According to HSE06 hybrid DFT, a Si dangling bond (backed by two C and one N) with added Cl near the interface of nitrided SiO2 on 4H-SiC(11-20) (0.7 Å into the 4H-SiC from interface 1) (remark: one site in one model; shallow levels aren't counted; a lower structure may be missing; includes a wider rearrangement of the stack) has a thermodynamically stable charge state over the entire 4H-SiC band gap of 0.00 e.